{"formula": "AlH3(NEtMe2) adsorbed on α-cristobalite SiO2(101) with 4.9 single silanols per nm²", "case": "coverage 0.61 per nm², intact", "xc": "r²SCAN+rVV10", "adsorption-induced deformation energy of the surface [eV]": 0.26, "E_def(adsorbate) [eV]": 0.17, "interaction energy between the distorted adsorbate and distorted surface [eV]": -1.27, "non-local dispersion part of the adsorption energy [eV]": -0.31}
{"formula": "substitutional Co on the Al sublattice at the (211) twin boundary in θ-CuAl2", "case": "one solute atom per 0.74 nm²", "xc": "DFT-PBEsol", "remark": "not checked against measurements", "solute-induced change in the work of separation per solute atom in the Rice-Wang model, lowest-energy site on either fracture surface (negative = embrittling) [eV]": 0.08}
{"formula": "AlN(10-10), with one NH2 on each top Al and one H on each top N", "case": "N atom (in C6H18HfN3; bonded to 2 C and Hf; one of 3 alike) of the adsorbed product of the step N-H* + Hf(NMe2)4 → N-Hf(NMe2)3* + HNMe2, coverage 1.08 per nm²", "xc": "r²SCAN on r²SCAN+rVV10 geometries", "remark": "the product may have lower forms", "Q_Bader of N (ground state) [e]": -1.31, "QTAIM charge of N in the presence of the core hole, including the hole's charge [e]": -1.20, "gain in QTAIM electron population of the adsorbate due to the core hole (exaggerates the charge transfer)": 0.15, "initial-state N 1s CLS range over like atoms (max − min) [eV]": 0.33}
{"formula": "SiCl2F* → SiClF* + Cl* on Co/Si-terminated CoSi(100)", "xc": "RPBE//rev-vdW-DF2", "remark": "the top lies below the separated reactants or products", "forward barrier E_a,fwd, referenced to the adsorbed reactant [eV]": 0.11}
{"formula": "the reaction dmpd* + O* → CH3C(CH)CHC(CH2)CH3* + OH* on Ru(0001)", "case": "dmpd: 2,4-dimethylpentadienyl", "xc": "optB88-vdW//rev-vdW-DF2", "remark": "not checked against measurements", "ΔE_r (each adsorbed species calculated separately) [eV]": 0.29}
{"formula": "4-formula-unit SrTiO3 perovskite supercell with 1 Zr substituted for Ti", "case": "(001) film clamped to the lattice of SrRuO3, space group P1, pseudocubic axes a ≤ b, single domain at 0 K and fixed strain", "xc": "DFT (LDA)", "remark": "the same calculation in r2SCAN+rVV10 missed its lab check; functionals give different space groups; for one orientation of the dopants; the cell is polar, so this may be a frozen ferroelectric's response; omits the quantum motion that keeps real SrTiO3 non-polar", "lowest principal static k-value": 45.4, "middle eigenvalue of the static dielectric tensor": 204, "static dielectric constant κ along the highest-permittivity principal axis": 219}
{"formula": "antipolar orthorhombic (Pbca) Hf0.5Zr0.5O2 with Y on 6.25% of the cation sites, Ga on 6.25% of the cation sites and compensating vacancies on 3.12% of the O sites", "case": "stress-free, one quasi-random Hf14Zr14Y2Ga2O62 cell", "xc": "r²SCAN+rVV10", "remark": "not checked against measurements", "energy relative to the polar o-phase (Pca2_1) [meV per formula unit]": 1.6}
{"formula": "bare Cu(111) slab", "case": "reaction RuO4 → RuO3* + O* at a full inhibitor layer of HCOOH (bound by HCOOH → CHO2* + ½ H2; 6.7 per nm²), 1.48 nm² cell, gas at 10 Pa", "xc": "transition-state theory on r²SCAN+rVV10", "remark": "not checked against measurements; a surface atom is drawn up, over an unknown barrier; an unconfirmed saddle; the inhibitors move aside, over an unknown barrier; the product can fall back, so it assumes a further step that takes 1 s; with estimated vibrations", "common logarithm of the net per-site reaction rate in s⁻¹ at 150 °C, competition from other reactions ignored": -8.1, "common logarithm of the net per-site reaction rate in s⁻¹ at 250 °C, competition from other reactions ignored": -6.4, "common logarithm of the net per-site reaction rate in s⁻¹ at 350 °C, competition from other reactions ignored": -5.5}